r²SCAN predicts that an O atom (bonded to 2 In, 1 Ga and 1 Zn; 3.03 Å from the defect) at an O vacancy holding two H (charge 0; as two H on metals; the missing O was bonded to 1 In and 2 Ga; nearest metals Ga at 2.0 Å, Ga at 2.0 Å, In at 2.4 Å, Zn at 2.9 Å and Zn at 3.0 Å) in InGaZnO4 with an amorphous structure (remark: not checked against measurements; a learned potential made the glass; with the core hole its sign may differ) has an O 1s XPS binding energy shift (initial-state approximation) referenced to the mean of all O sites in the defect-free film of 0.00 eV and a change in the atom's initial-state O 1s binding energy on introducing the defect of -0.01 eV.